DFT results

Within DFT-r2SCAN, the (041) surface of Mn2CoSn3 [Cmmm] is found to have a work function of 4.21 eV. Pd13Ge2 [P-1] was studied in DFT-r2SCAN, where its ratio of the second-greatest to the greatest of the three principal plasma energies equals 0.95, its share of sunlight that a flat surface absorbs equals 33 %, its transmittance of daylight through a film 10 nm thick equals 26 %, its plasmonic quality −ε1/ε2 at 532 nm equals 0.49, its reflectance at 532 nm equals 60 % and its contrast of the reflectance between polarisations at 532 nm equals 4 points. Within DFT-r2SCAN, In2Si2O7 [C2/m] is found to have a computed Kane energy of the transition across the least direct gap of 1.10 eV. Within r2SCAN+U, CrTiO4 [I41/amd, no. 141] is found to have a largest atomic moment of 1.96 μB, a magnetisation of 0.44 T and a lead of parallel spins over the best other order of 4 meV per magnetic atom. YCrGeO5 [Pbam, no. 55] was studied in r2SCAN+U, with HSE06's ε∞, where its highest vibration at Γ, with the longitudinal shift equals 880 cm⁻¹ and its polar coupling factor 1/ε∞ − 1/ε0 equals 0.1645. Ti5Re4Al [P4/mmm, no. 123] was studied in DFT-r2SCAN, where its density equals 11.03 g/cm³, its energy above competing phases equals 28 meV/atom, its cohesive energy equals 6.20 eV/atom and its states at Fermi level equals 0.62 per eV per atom. YCuOSe [P4/nmm] was studied in DFT-HSE06, where its net moment equals 0.00 μB per atom. Within harmonic phonons in HSE06 (as a correction to r2SCAN's), Li5NbO5 [C2/m, no. 12] (element: Li) is found to have a lowest optical phonon at Γ (negative if imaginary) by HSE06 of 76 cm⁻¹, a highest phonon at Γ without the LO shift by HSE06 of 771 cm⁻¹, a lowest phonon among the waves that double the cell (negative if imaginary) by HSE06 of 46 cm⁻¹ and a top of the phonon spectrum by HSE06 of 805 cm⁻¹. Within r2SCAN+rVV10, GaSn2Sb [I-42d, no. 122] (remark: without scattering by electrons; metallic, and in good metals electrons carry most of the heat; the lattice part leaves out scattering by electrons, so may be too high) is found to have a lattice thermal conductivity along a at 300 K by the Boltzmann equation in r2SCAN of 12.58 W/(m K), a lattice thermal conductivity along b at 300 K by the Boltzmann equation in r2SCAN of 12.58 W/(m K), a lattice thermal conductivity along c at 300 K by the Boltzmann equation in r2SCAN of 11.63 W/(m K), a mean lattice thermal conductivity with one isotope of each element at 300 K by the Boltzmann equation in r2SCAN of 12.54 W/(m K) and a lattice thermal conductivity in its best direction at 300 K by the Boltzmann equation in r2SCAN of 12.58 W/(m K). The (1 1 0) surface of sillenite Bi12AlO20 was studied in r2SCAN+rVV10, where its surface energy equals 0.71 J/m². Within r2SCAN+DMFT at 600 K with a fixed double counting, MnGa2 [P4/mmm, no. 123] is found to have a resistivity's change with a tenth of the assumed scattering rate of 22 % and a paramagnet's electronic thermal conductivity at 600 K by DMFT of 9.8 W/(m K). Within DFT-r2SCAN, the (1 0 -1) surface of Pr2Ni [C2/m, no. 12] is found to have a work function of 2.57 eV.